{"compound": "Mn3IrRhSe8", "space_group": "Cm", "method": "MACE-MPA-0 (machine-learned potential)", "remark": "not the ground state", "formation enthalpy [eV per atom]": -0.39}